- the reaction SiH3N(CH3)2* → SiH2N(CH3)2* + H* on Si-terminated IrSi(011) (axes b < a < c) precovered with 3.8 PF3 per nm², 1.57 nm² cell: r2SCAN+rVV10//rev-vdW-DF2 (remark: the same calculation in rev-vdW-DF2 missed its lab check on clean surfaces' barriers; the layer rearranges into a higher form than its reference, and a lower one may exist; the clean surface's value is doubtful) ΔΔE_TS (covered − clean, each vs. gas phase) 1.20 eV
- amorphous In-Ga-Zn-O (In:Ga:Zn = 3:1:2), O atom (bonded to 1 In, 1 Ga and 1 Zn; to 2 In, 1 Ga and 1 Zn without the defect; 3.43 Å from the defect) at an O vacancy with one H 4.4 Å away (charge -1; as H on metal; the missing O was bonded to 3 In; the metals nearest to the vacant site are In at 1.5 Å, In at 2.2 Å, Ga at 2.5 Å, In at 2.7 Å and In at 3.5 Å): r²SCAN (remark: such values missed their lab check; a learned potential made the glass; it may ionize in a larger cell; metals trap two of the electrons, and in HSE06 such forms are almost never as stable as charge +1; includes a lasting rearrangement of the glass) ¹⁷O C_Q 5.35 MHz, asymmetry parameter η of the electric field gradient tensor 0.71
- Si vacancy near the interface of an Al2O3 layer on 4H-SiC(0001), 5.9 Å inside 4H-SiC from interface 1, where its Si face (0001) meets Al2O3, site bonded to 4 C: HSE06 (remark: one site in one model) M_tot (spin) for charge state -4 0.00 μB, shortest C-C distance across the vacancy in charge state -4 3.39 Å
- SiH3CH3* → SiH2CH3* + H* on the Si/Ti-terminated C54-TiSi2(131) surface (lattice parameters a < b < c): RPBE//rev-vdW-DF2 (remark: not checked against measurements) surface reaction energy ΔE, each adsorbate in its own cell -0.58 eV
- β-Si3N4(10-10) with a mixed termination of 4.5 NH2 nm⁻² and 4.5 NH nm⁻², etch step (*N)3SiF + HF(g) + HF(g) → (*N)2SiF2 + *NH + HF(g) (HF breaking the Si-N back bond, with a second HF as the proton's relay), 1.32 nm² supercell: r2SCAN+rVV10 (remark: not checked against measurements) co-adsorption energy of the two reactant molecules (negative if bound) -1.07 eV, E(separated products) − E(separated reactants) -0.49 eV, ΔE_rxn (separated reactants → separated products, best site found) -0.69 eV
- In3AlAs4 in P-43m, cubic, vanadium dopant on an Al site, alloy with ordered site occupancies: DD-RSH-CAM nearest-neighbor V-As distance (charge state 0) 2.51 Å, distance of the V atom from the lattice site, charge 0 0.01 Å, nearest-neighbor V-As distance (charge state -1) 2.55 Å, distance of the V atom from the lattice site, charge -1 0.16 Å
- clean NiAl(110) surface, ordered monolayer of the thiol C6H6S (R-SH → RS* + ½ H2, R = phenyl), surface density 3.46 molecules per nm², 2 in each cell: rev-vdW-DF2 (remark: not checked against measurements) energy change per molecule on reaction of the gas with the uncoated surface (negative if energy is released) -1.43 eV, ΔE_rxn per unit area (vs uncoated surface + gas, negative if exothermic) -5.0 eV/nm², substrate workfunction (WF) before SAM deposition 4.91 eV
- V-doped 2H-WSe2 (P63/mmc) with 4.17% of W sites substituted (6.7×10²⁰ cm⁻³), layered bulk, neutral dopants in a periodic supercell, undoped r2SCAN+rVV10 lattice parameters, without SOC: LAK on r2SCAN+rVV10 geometries (remark: not checked against measurements) shift of the valence band maximum on doping, referenced to the host atomic cores 0.091 eV, Bloch character retained by the valence band edge 96 %, fraction of the valence band edge state on vanadium 8.4 %, host-core-aligned shift of the conduction band minimum (CBM) with doping 0.033 eV, Bloch character retained by the conduction band edge 99 %, V character of the CBM 3.1 %
- Si, substitutional Pt paired with substitutional S, charge +1, spin 1/2, about C1 symmetry, nucleus: Si with 4 Si at 2.35 to 2.37 Å, 5.97 Å from the atom with the most spin: PBEsol on HSE06 geometries (remark: the isotropic part lacks core polarization) isotropic part of the ²⁹Si hyperfine tensor -14.5 MHz, ²⁹Si anisotropic HFCC A_aniso (A∥ = A_iso + 2A_aniso) -2.42 MHz
- near-interface N_O in an a-HfO2/a-InGa3Zn2O8 stack, a-InGa3Zn2O8 side of interface 1, d = 0.6 Å: TASK (remark: one site in one model; includes a wider rearrangement of the stack; an unsure charge correction; the same calculation in HSE06 missed its lab check) trap energy ET − EV for the +5/+3 transition, with respect to the a-InGa3Zn2O8 valence band 1.71 eV
- the gas-phase insertion WO2Cl2 + SiHCl → WO2(SiHCl2)Cl: PBE0-D3(BJ)//ωB97X-D3(BJ) (remark: the same calculation in ωB97M-V missed its lab check on transition metals' reaction enthalpies) enthalpy of reaction at 298 K -174.2 kJ/mol
- amorphous In-Ga-Zn-O (In:Ga:Zn = 3:2:1), O atom (bonded to 2 In and 1 Ga; to 2 In and 2 Ga without the defect; 1.77 Å from the defect) at an O vacancy (charge +2; the missing O was bonded to 1 In and 2 Ga; nearest metals In at 1.9 Å, Ga at 2.2 Å, Ga at 2.7 Å, Ga at 3.4 Å and Ga at 3.5 Å): LAK on r2SCAN geometries (remark: such values missed their lab check; a learned potential made the glass; includes a lasting rearrangement of the glass) ¹⁷O C_Q 3.91 MHz